Simulation summary

formula & symmetry & method & result \\
\hline
Sc-Pd-Al compound Sc$_3$Pd$_{12}$Al & P4/mmm & r2SCAN meta-GGA & bulk resistivity times mean free path along the axis where the product is largest 19.3 ×10⁻¹⁶ Ω m² \\
U-Bi compound UBi & R-3m & r²SCAN+rVV10 & bulk resistivity times mean free path along the axis where the product is largest 88.9 ×10⁻¹⁶ Ω m²; current spin polarization -10 % \\
Sc-Zr-Ir compound Sc$_2$ZrIr & Pnma & r2SCAN meta-GGA & bulk resistivity times mean free path along the axis where the product is largest 31.6 ×10⁻¹⁶ Ω m² \\
Y-Mg-Ni compound Y$_3$MgNi$_8$ & R3m & r2SCAN meta-GGA & bulk resistivity times mean free path along the axis where the product is largest 18.6 ×10⁻¹⁶ Ω m² \\
NdVGe3 & P63/mmc & r2SCAN meta-GGA & bulk resistivity times mean free path along the axis where the product is largest 184 ×10⁻¹⁶ Ω m² \\
Sc4InC2Sb & P-6m2 & r2SCAN meta-GGA & bulk resistivity times mean free path along the axis where the product is largest 631 ×10⁻¹⁶ Ω m² \\
Au$_2$GeBi & R3m & r2SCAN meta-GGA & bulk resistivity times mean free path along the axis where the product is largest 10.6 ×10⁻¹⁶ Ω m² \\
HoPt2In & P63/mmc & r2SCAN meta-GGA & bulk resistivity times mean free path along the axis where the product is largest 16.1 ×10⁻¹⁶ Ω m² \\
Ca-Cu-In compound Ca$_8$Cu$_2$In & C2/m & r2SCAN meta-GGA & bulk resistivity times mean free path along the axis where the product is largest 36.5 ×10⁻¹⁶ Ω m² \\
Ca3HfZr2As6 & C2/m & r2SCAN meta-GGA & bulk resistivity times mean free path along the axis where the product is largest 85.4 ×10⁻¹⁶ Ω m² \\
312 MAX phase Ti$_3$GeC$_2$ & - & r2SCAN meta-GGA & bulk resistivity times mean free path along the axis where the product is largest 17.0 ×10⁻¹⁶ Ω m² \\
Mg14ZrSn & Amm2 & r2SCAN meta-GGA & bulk resistivity times mean free path along the axis where the product is largest 23.3 ×10⁻¹⁶ Ω m² \\
Ba-Sr-Au compound BaSr$_5$Au$_3$ & P2/m & r2SCAN meta-GGA & bulk resistivity times mean free path along the axis where the product is largest 41.4 ×10⁻¹⁶ Ω m² \\
La$_3$As$_2$Te & P-3m1 & r²SCAN+rVV10 & bulk resistivity times mean free path along the axis where the product is largest 71.4 ×10⁻¹⁶ Ω m² \\
HfMnAs2 & P-3m1 & r2SCAN meta-GGA & bulk resistivity times mean free path along the axis where the product is largest 39.1 ×10⁻¹⁶ Ω m²; current spin polarization 13 % \\
La-Mg-Ni-Ga compound La$_2$MgNi$_4$Ga$_3$ & P-4m2 & r2SCAN meta-GGA & bulk resistivity times mean free path along the axis where the product is largest 24.7 ×10⁻¹⁶ Ω m² \\
magnesium palladium antimonide (Mg$_2$Pd$_5$Sb) & Pbam & r2SCAN meta-GGA & bulk resistivity times mean free path along the axis where the product is largest 23.4 ×10⁻¹⁶ Ω m² \\
Hf-V-Ga compound HfVGa & I4/mmm & r2SCAN meta-GGA & bulk resistivity times mean free path along the axis where the product is largest 24.3 ×10⁻¹⁶ Ω m² \\
Ti-Nb-Ga compound Ti$_2$NbGa$_3$ & Cmmm & r2SCAN meta-GGA & bulk resistivity times mean free path along the axis where the product is largest 13.4 ×10⁻¹⁶ Ω m² \\
La6SbAs5 & C2/m & r²SCAN+rVV10 & bulk resistivity times mean free path along the axis where the product is largest 666 ×10⁻¹⁶ Ω m² \\
Mg-Au-In compound Mg$_5$AuIn$_4$ & P4/mmm & r2SCAN meta-GGA & bulk resistivity times mean free path along the axis where the product is largest 11.6 ×10⁻¹⁶ Ω m² \\
Ta5W3 & P4/mmm & r2SCAN meta-GGA & bulk resistivity times mean free path along the axis where the product is largest 11.6 ×10⁻¹⁶ Ω m² \\
GeTaS$_3$ & Pnma & r²SCAN+rVV10 & bulk resistivity times mean free path along the axis where the product is largest 456 ×10⁻¹⁶ Ω m² \\
Y-Rh-Cu-Ga compound Y$_2$Rh$_3$CuGa$_4$ & P-4m2 & r2SCAN meta-GGA & bulk resistivity times mean free path along the axis where the product is largest 25.3 ×10⁻¹⁶ Ω m² \\